Relaxed structures from a DFT study of C2H6 adsorbed on bare Cu(100)

They can include metastable forms and reference structures, such as a clean host or a free molecule. Learned potentials proposed many of the starting structures, and made any amorphous part.

A slab (C2Cu64H6), relaxed in r2SCAN+rVV10 with the first 32 atoms held:
72
Lattice="10.07 0 0 0 10.07 0 0 0 26" pbc="T T F"
Cu 1.259 1.259 5
Cu 3.776 1.259 5
Cu 6.294 1.259 5
Cu 8.811 1.259 5
Cu 1.259 3.776 5
Cu 3.776 3.776 5
Cu 6.294 3.776 5
Cu 8.811 3.776 5
Cu 1.259 6.294 5
Cu 3.776 6.294 5
Cu 6.294 6.294 5
Cu 8.811 6.294 5
Cu 1.259 8.811 5
Cu 3.776 8.811 5
Cu 6.294 8.811 5
Cu 8.811 8.811 5
Cu 0 0 6.78
Cu 2.518 0 6.78
Cu 5.035 0 6.78
Cu 7.553 0 6.78
Cu 0 2.518 6.78
Cu 2.518 2.518 6.78
Cu 5.035 2.518 6.78
Cu 7.553 2.518 6.78
Cu 0 5.035 6.78
Cu 2.518 5.035 6.78
Cu 5.035 5.035 6.78
Cu 7.553 5.035 6.78
Cu 0 7.553 6.78
Cu 2.518 7.553 6.78
Cu 5.035 7.553 6.78
Cu 7.553 7.553 6.78
Cu 1.259 1.26 8.574
Cu 3.778 1.26 8.575
Cu 6.294 1.26 8.576
Cu 8.81 1.26 8.575
Cu 1.259 3.776 8.574
Cu 3.778 3.775 8.575
Cu 6.294 3.776 8.576
Cu 8.81 3.775 8.575
Cu 1.259 6.297 8.583
Cu 3.776 6.294 8.578
Cu 6.294 6.292 8.574
Cu 8.812 6.294 8.577
Cu 1.259 8.809 8.583
Cu 3.776 8.811 8.577
Cu 6.294 8.813 8.574
Cu 8.812 8.812 8.578
Cu 0 0.007 10.31
Cu 2.518 0.005 10.31
Cu 5.035 0 10.312
Cu 7.553 0 10.312
Cu 0.001 2.518 10.313
Cu 2.517 2.517 10.313
Cu 5.035 2.518 10.314
Cu 7.553 2.518 10.314
Cu 0 5.03 10.309
Cu 2.518 5.028 10.309
Cu 5.035 5.035 10.312
Cu 7.553 5.035 10.312
Cu 2.527 7.553 10.321
Cu 5.041 7.553 10.31
Cu 7.547 7.553 10.311
Cu 10.061 7.552 10.321
H 0.001 7.34 12.622
H 2.522 7.747 12.625
H 2.109 6.221 13.411
C 1.995 7.305 13.486
C 0.535 7.72 13.508
H 0.422 8.806 13.512
H 0.015 7.32 14.38
H 2.525 7.642 14.379

A slab (C2Cu64H6), relaxed in r2SCAN+rVV10 with the first 32 atoms held:
72
Lattice="10.07 0 0 0 10.07 0 0 0 26" pbc="T T F"
Cu 1.259 1.259 5
Cu 3.776 1.259 5
Cu 6.294 1.259 5
Cu 8.811 1.259 5
Cu 1.259 3.776 5
Cu 3.776 3.776 5
Cu 6.294 3.776 5
Cu 8.811 3.776 5
Cu 1.259 6.294 5
Cu 3.776 6.294 5
Cu 6.294 6.294 5
Cu 8.811 6.294 5
Cu 1.259 8.811 5
Cu 3.776 8.811 5
Cu 6.294 8.811 5
Cu 8.811 8.811 5
Cu 0 0 6.78
Cu 2.518 0 6.78
Cu 5.035 0 6.78
Cu 7.553 0 6.78
Cu 0 2.518 6.78
Cu 2.518 2.518 6.78
Cu 5.035 2.518 6.78
Cu 7.553 2.518 6.78
Cu 0 5.035 6.78
Cu 2.518 5.035 6.78
Cu 5.035 5.035 6.78
Cu 7.553 5.035 6.78
Cu 0 7.553 6.78
Cu 2.518 7.553 6.78
Cu 5.035 7.553 6.78
Cu 7.553 7.553 6.78
Cu 1.259 1.258 8.575
Cu 3.775 1.258 8.575
Cu 6.294 1.258 8.574
Cu 8.813 1.258 8.574
Cu 1.259 3.775 8.574
Cu 3.777 3.777 8.578
Cu 6.293 3.779 8.583
Cu 8.811 3.776 8.577
Cu 1.259 6.295 8.573
Cu 3.777 6.294 8.577
Cu 6.294 6.291 8.582
Cu 8.811 6.294 8.577
Cu 1.259 8.812 8.576
Cu 3.776 8.812 8.575
Cu 6.294 8.812 8.574
Cu 8.812 8.812 8.575
Cu 0 0 10.313
Cu 2.518 0.001 10.313
Cu 5.036 0.001 10.313
Cu 7.552 0 10.313
Cu 0 2.518 10.311
Cu 2.518 2.518 10.311
Cu 5.036 2.511 10.309
Cu 7.553 2.511 10.309
Cu 0.005 5.035 10.311
Cu 2.512 5.036 10.31
Cu 5.027 5.038 10.321
Cu 7.561 5.035 10.319
Cu 0 7.552 10.312
Cu 2.518 7.552 10.311
Cu 5.035 7.558 10.31
Cu 7.552 7.557 10.311
H 7.55 4.813 12.637
H 5.041 5.237 12.705
H 5.418 3.583 13.205
C 5.55 4.634 13.474
C 7.018 5.008 13.581
H 7.152 6.068 13.811
H 7.527 4.425 14.351
H 5.018 4.809 14.411

A slab (C2Cu64H6), relaxed in r2SCAN+rVV10 with the first 32 atoms held:
72
Lattice="10.07 0 0 0 10.07 0 0 0 26" pbc="T T F"
Cu 1.259 1.259 5
Cu 3.776 1.259 5
Cu 6.294 1.259 5
Cu 8.811 1.259 5
Cu 1.259 3.776 5
Cu 3.776 3.776 5
Cu 6.294 3.776 5
Cu 8.811 3.776 5
Cu 1.259 6.294 5
Cu 3.776 6.294 5
Cu 6.294 6.294 5
Cu 8.811 6.294 5
Cu 1.259 8.811 5
Cu 3.776 8.811 5
Cu 6.294 8.811 5
Cu 8.811 8.811 5
Cu 0 0 6.78
Cu 2.518 0 6.78
Cu 5.035 0 6.78
Cu 7.553 0 6.78
Cu 0 2.518 6.78
Cu 2.518 2.518 6.78
Cu 5.035 2.518 6.78
Cu 7.553 2.518 6.78
Cu 0 5.035 6.78
Cu 2.518 5.035 6.78
Cu 5.035 5.035 6.78
Cu 7.553 5.035 6.78
Cu 0 7.553 6.78
Cu 2.518 7.553 6.78
Cu 5.035 7.553 6.78
Cu 7.553 7.553 6.78
Cu 1.259 1.259 8.576
Cu 3.775 1.259 8.575
Cu 6.293 1.259 8.575
Cu 8.813 1.259 8.574
Cu 1.259 3.776 8.576
Cu 3.775 3.775 8.575
Cu 6.294 3.776 8.576
Cu 8.811 3.777 8.577
Cu 1.259 6.294 8.575
Cu 3.775 6.294 8.575
Cu 6.296 6.295 8.582
Cu 8.809 6.294 8.582
Cu 1.26 8.812 8.576
Cu 3.776 8.813 8.575
Cu 6.295 8.81 8.579
Cu 8.812 8.811 8.578
Cu 0 0 10.313
Cu 2.518 0 10.314
Cu 5.035 0.001 10.312
Cu 7.554 0.005 10.311
Cu 0 2.518 10.313
Cu 2.518 2.518 10.314
Cu 5.035 2.517 10.312
Cu 7.553 2.514 10.312
Cu 0.002 5.035 10.313
Cu 2.517 5.036 10.313
Cu 5.029 5.033 10.308
Cu 7.552 5.027 10.318
Cu 0.005 7.553 10.313
Cu 2.518 7.552 10.314
Cu 5.029 7.553 10.31
Cu 7.558 7.559 10.32
H 6.893 5.08 12.688
H 7.594 7.516 12.752
H 5.872 7.349 13.102
C 6.872 7.104 13.472
C 7.056 5.606 13.64
H 8.063 5.358 13.98
H 6.343 5.193 14.356
H 7.021 7.64 14.411

A slab (C2Cu64H6), relaxed in r2SCAN+rVV10 with the first 32 atoms held:
72
Lattice="10.07 0 0 0 10.07 0 0 0 26" pbc="T T F"
Cu 1.259 1.259 5
Cu 3.776 1.259 5
Cu 6.294 1.259 5
Cu 8.811 1.259 5
Cu 1.259 3.776 5
Cu 3.776 3.776 5
Cu 6.294 3.776 5
Cu 8.811 3.776 5
Cu 1.259 6.294 5
Cu 3.776 6.294 5
Cu 6.294 6.294 5
Cu 8.811 6.294 5
Cu 1.259 8.811 5
Cu 3.776 8.811 5
Cu 6.294 8.811 5
Cu 8.811 8.811 5
Cu 0 0 6.78
Cu 2.518 0 6.78
Cu 5.035 0 6.78
Cu 7.553 0 6.78
Cu 0 2.518 6.78
Cu 2.518 2.518 6.78
Cu 5.035 2.518 6.78
Cu 7.553 2.518 6.78
Cu 0 5.035 6.78
Cu 2.518 5.035 6.78
Cu 5.035 5.035 6.78
Cu 7.553 5.035 6.78
Cu 0 7.553 6.78
Cu 2.518 7.553 6.78
Cu 5.035 7.553 6.78
Cu 7.553 7.553 6.78
Cu 1.258 1.259 8.575
Cu 3.775 1.259 8.574
Cu 6.296 1.259 8.574
Cu 8.812 1.259 8.576
Cu 1.258 3.775 8.575
Cu 3.777 3.777 8.578
Cu 6.294 3.777 8.577
Cu 8.813 3.775 8.575
Cu 1.258 6.294 8.574
Cu 3.779 6.294 8.583
Cu 6.291 6.294 8.583
Cu 8.812 6.294 8.574
Cu 1.258 8.813 8.575
Cu 3.776 8.811 8.577
Cu 6.294 8.811 8.577
Cu 8.812 8.812 8.575
Cu 0 0 10.314
Cu 2.518 0 10.312
Cu 5.035 0.005 10.311
Cu 7.552 0 10.312
Cu 0 2.518 10.314
Cu 2.518 2.518 10.312
Cu 5.036 2.511 10.31
Cu 7.552 2.518 10.312
Cu 0 5.036 10.313
Cu 2.511 5.035 10.309
Cu 5.037 5.026 10.321
Cu 7.559 5.035 10.31
Cu 0 7.552 10.313
Cu 2.512 7.553 10.309
Cu 5.035 7.562 10.32
Cu 7.558 7.553 10.311
H 5.288 5.034 12.637
H 4.81 7.54 12.632
H 3.684 5.386 13.289
C 4.753 5.531 13.462
C 5.118 7.002 13.543
H 6.194 7.149 13.654
H 5.024 4.995 14.374
H 4.618 7.496 14.379

A slab (C2Cu64H6), relaxed in rev-vdW-DF2 with the first 32 atoms held:
72
Lattice="10.204 0 0 0 10.204 0 0 0 26.3458" pbc="T T F"
Cu 1.276 1.276 5.066
Cu 3.826 1.276 5.066
Cu 6.378 1.276 5.066
Cu 8.928 1.276 5.066
Cu 1.276 3.826 5.066
Cu 3.826 3.826 5.066
Cu 6.378 3.826 5.066
Cu 8.928 3.826 5.066
Cu 1.276 6.378 5.066
Cu 3.826 6.378 5.066
Cu 6.378 6.378 5.066
Cu 8.928 6.378 5.066
Cu 1.276 8.928 5.066
Cu 3.826 8.928 5.066
Cu 6.378 8.928 5.066
Cu 8.928 8.928 5.066
Cu 0 0 6.87
Cu 2.551 0 6.87
Cu 5.102 0 6.87
Cu 7.653 0 6.87
Cu 0 2.551 6.87
Cu 2.551 2.551 6.87
Cu 5.102 2.551 6.87
Cu 7.653 2.551 6.87
Cu 0 5.102 6.87
Cu 2.551 5.102 6.87
Cu 5.102 5.102 6.87
Cu 7.653 5.102 6.87
Cu 0 7.653 6.87
Cu 2.551 7.653 6.87
Cu 5.102 7.653 6.87
Cu 7.653 7.653 6.87
Cu 1.276 1.276 8.684
Cu 3.828 1.277 8.685
Cu 6.378 1.276 8.685
Cu 8.928 1.276 8.685
Cu 1.276 3.825 8.684
Cu 3.828 3.826 8.685
Cu 6.378 3.826 8.685
Cu 8.928 3.826 8.685
Cu 1.276 6.379 8.688
Cu 3.827 6.377 8.686
Cu 6.378 6.377 8.684
Cu 8.928 6.377 8.685
Cu 1.276 8.928 8.689
Cu 3.827 8.929 8.685
Cu 6.378 8.93 8.684
Cu 8.929 8.929 8.686
Cu 0.001 0.004 10.444
Cu 2.551 0.003 10.444
Cu 5.102 0 10.446
Cu 7.653 0 10.446
Cu 0.001 2.551 10.447
Cu 2.551 2.551 10.447
Cu 5.102 2.551 10.447
Cu 7.653 2.551 10.447
Cu 0 5.099 10.443
Cu 2.551 5.098 10.443
Cu 5.102 5.102 10.446
Cu 7.653 5.102 10.446
Cu 2.558 7.654 10.445
Cu 5.106 7.653 10.444
Cu 7.65 7.653 10.445
Cu 10.198 7.652 10.446
H 0.026 7.479 12.91
H 2.558 7.761 12.917
H 2.091 6.272 13.763
C 2.017 7.369 13.799
C 0.567 7.837 13.808
H 0.492 8.935 13.814
H 0.021 7.455 14.682
H 2.562 7.718 14.688

A slab (C2Cu64H6), relaxed in vdW-DF2 with the first 32 atoms held:
72
Lattice="10.6168 0 0 0 10.6168 0 0 0 27.4118" pbc="T T F"
Cu 1.327 1.327 5.271
Cu 3.981 1.327 5.271
Cu 6.636 1.327 5.271
Cu 9.289 1.327 5.271
Cu 1.327 3.981 5.271
Cu 3.981 3.981 5.271
Cu 6.636 3.981 5.271
Cu 9.289 3.981 5.271
Cu 1.327 6.636 5.271
Cu 3.981 6.636 5.271
Cu 6.636 6.636 5.271
Cu 9.289 6.636 5.271
Cu 1.327 9.289 5.271
Cu 3.981 9.289 5.271
Cu 6.636 9.289 5.271
Cu 9.289 9.289 5.271
Cu 0 0 7.148
Cu 2.655 0 7.148
Cu 5.308 0 7.148
Cu 7.963 0 7.148
Cu 0 2.655 7.148
Cu 2.655 2.655 7.148
Cu 5.308 2.655 7.148
Cu 7.963 2.655 7.148
Cu 0 5.308 7.148
Cu 2.655 5.308 7.148
Cu 5.308 5.308 7.148
Cu 7.963 5.308 7.148
Cu 0 7.963 7.148
Cu 2.655 7.963 7.148
Cu 5.308 7.963 7.148
Cu 7.963 7.963 7.148
Cu 1.327 1.329 9.033
Cu 3.982 1.329 9.033
Cu 6.636 1.328 9.034
Cu 9.289 1.328 9.034
Cu 1.327 3.981 9.033
Cu 3.982 3.981 9.034
Cu 6.636 3.981 9.034
Cu 9.289 3.981 9.034
Cu 1.328 6.636 9.035
Cu 3.983 6.635 9.033
Cu 6.636 6.635 9.033
Cu 9.289 6.635 9.033
Cu 1.327 9.29 9.035
Cu 3.983 9.291 9.033
Cu 6.636 9.291 9.033
Cu 9.289 9.291 9.034
Cu 2.661 7.965 10.847
Cu 10.611 7.962 10.849
Cu 0.001 0.003 10.854
Cu 2.655 0.003 10.853
Cu 5.309 0 10.856
Cu 7.963 0 10.856
Cu 0 2.655 10.857
Cu 2.654 2.655 10.857
Cu 5.309 2.655 10.856
Cu 7.963 2.654 10.856
Cu 0 5.306 10.854
Cu 2.654 5.306 10.853
Cu 5.309 5.309 10.856
Cu 7.963 5.309 10.856
Cu 5.312 7.963 10.854
Cu 7.961 7.963 10.854
H 0.099 7.898 13.599
H 2.643 8.051 13.584
H 2.113 6.591 14.423
C 2.098 7.684 14.461
C 0.657 8.224 14.484
H 0.641 9.317 14.497
H 2.655 7.998 15.347
H 0.113 7.868 15.363
